DFT results

Sr3Ca2O5 (C2/m), neutral O vacancy (next to 1 Ca and 5 Sr), 30-atom cell; RPBE; calculated widest DOS gap near the Fermi level EF: 2.870 eV; calculated E_LUMO − E_HOMO: 0.160 eV